Simulation summary

KSnP (potassium tin phosphide) (P6_3mc, #186)
functional: the study of doping limits (r²SCAN, against HSE06's band edges)
p-type doping limit above the VBM: -0.81 eV
E_CBM − E_pin for n-type doping: -0.07 eV

cubic CsK2Sb
functional: the study of doping limits (r²SCAN+rVV10, against HSE06's band edges)
p-type doping limit above the VBM: -0.43 eV
E_CBM − E_pin for n-type doping: 0.59 eV

Ca18OsO19 (calcium osmium oxide) (R-3, #148)
functional: the study of doping limits (r²SCAN, against HSE06's band edges)
p-type doping limit above the VBM: -0.97 eV
E_CBM − E_pin for n-type doping: 3.63 eV

quartz-type GeO2
functional: the study of doping limits (r²SCAN, against HSE06's band edges)
p-type doping limit above the VBM: 1.39 eV

MgZnO2 (R-3m)
functional: the study of doping limits (r²SCAN, against HSE06's band edges)
p-type doping limit above the VBM: 0.54 eV
E_CBM − E_pin for n-type doping: 0.65 eV

cubic K2Sn2O3
functional: the study of doping limits (r²SCAN, against HSE06's band edges)
p-type doping limit above the VBM: -1.12 eV
E_CBM − E_pin for n-type doping: 0.22 eV

LiCd2Al5Te10 (I-4)
functional: the study of doping limits (r²SCAN+rVV10, against HSE06's band edges)
p-type doping limit above the VBM: 0.88 eV
E_CBM − E_pin for n-type doping: 1.12 eV
min(n-type doping limit below CBM, p-type doping limit above VBM): 0.88 eV

CdGeO3 ilmenite (R-3)
functional: the study of doping limits (r²SCAN, against HSE06's band edges)
p-type doping limit above the VBM: 1.36 eV
E_CBM − E_pin for n-type doping: -0.69 eV

La15AgO24 (I4/m)
functional: the study of doping limits (r²SCAN, against HSE06's band edges)
p-type doping limit above the VBM: 0.84 eV
E_CBM − E_pin for n-type doping: 0.24 eV
min(n-type doping limit below CBM, p-type doping limit above VBM): 0.24 eV

LiMgBeSi2B11 (Cmc2_1, #36)
functional: the study of doping limits (r²SCAN, against HSE06's band edges)
p-type doping limit above the VBM: 1.23 eV
E_CBM − E_pin for n-type doping: 0.66 eV
min(n-type doping limit below CBM, p-type doping limit above VBM): 0.66 eV

Si3As4 (P-43m, #215)
functional: the study of doping limits (r²SCAN, against HSE06's band edges)
p-type doping limit above the VBM: -0.12 eV
E_CBM − E_pin for n-type doping: -0.80 eV

SrGeSF (R-3m, #166)
functional: the study of doping limits (r²SCAN, against HSE06's band edges)
p-type doping limit above the VBM: -0.63 eV
E_CBM − E_pin for n-type doping: 0.03 eV

Zn5I2O12 (Pn-3)
functional: the study of doping limits (r²SCAN, against HSE06's band edges)
p-type doping limit above the VBM: 1.33 eV
E_CBM − E_pin for n-type doping: 0.26 eV
min(n-type doping limit below CBM, p-type doping limit above VBM): 0.26 eV

La2CuInS5 (Cmc21)
functional: the study of doping limits (r²SCAN+rVV10, against HSE06's band edges)
p-type doping limit above the VBM: 0.01 eV
E_CBM − E_pin for n-type doping: -0.01 eV

2H delafossite AgAlO2
functional: the study of doping limits (r²SCAN, against HSE06's band edges)
p-type doping limit above the VBM: -0.63 eV
E_CBM − E_pin for n-type doping: 0.55 eV

TiO(SO4) (Pnma, #62)
functional: the study of doping limits (r²SCAN, against HSE06's band edges)
p-type doping limit above the VBM: 2.18 eV
E_CBM − E_pin for n-type doping: 0.31 eV

Na3SeS2 (P321)
functional: the study of doping limits (r²SCAN+rVV10, against HSE06's band edges)
p-type doping limit above the VBM: -0.55 eV
E_CBM − E_pin for n-type doping: -0.07 eV

Sn2GeO6 (Pbcn, #60)
functional: the study of doping limits (r²SCAN+rVV10, against HSE06's band edges)
p-type doping limit above the VBM: 1.21 eV
E_CBM − E_pin for n-type doping: -1.91 eV

In3GaO6 (indium gallium oxide) (Ia-3, #206)
functional: the study of doping limits (r²SCAN, against HSE06's band edges)
p-type doping limit above the VBM: 1.01 eV
E_CBM − E_pin for n-type doping: -1.63 eV

Na3Y4AgSe6S2 (R-3m, #166)
functional: the study of doping limits (r²SCAN, against HSE06's band edges)
p-type doping limit above the VBM: 0.80 eV
E_CBM − E_pin for n-type doping: 1.38 eV
min(n-type doping limit below CBM, p-type doping limit above VBM): 0.80 eV

Al4SiC4 (Pnma, #62)
functional: the study of doping limits (r²SCAN, against HSE06's band edges)
p-type doping limit above the VBM: 1.14 eV
E_CBM − E_pin for n-type doping: 0.50 eV
min(n-type doping limit below CBM, p-type doping limit above VBM): 0.50 eV

ZnAu2O4 (zinc gold oxide) (C2/m, #12)
functional: the study of doping limits (r²SCAN, against HSE06's band edges)
p-type doping limit above the VBM: 0.41 eV
E_CBM − E_pin for n-type doping: -0.01 eV

Zn2Ga2O5 (Cmcm)
functional: the study of doping limits (r²SCAN, against HSE06's band edges)
p-type doping limit above the VBM: 1.83 eV
E_CBM − E_pin for n-type doping: -0.18 eV

HgBeTe2 (mercury beryllium telluride) (I-42d, #122)
functional: the study of doping limits (r²SCAN+rVV10, against HSE06's band edges)
p-type doping limit above the VBM: -0.54 eV
E_CBM − E_pin for n-type doping: 0.79 eV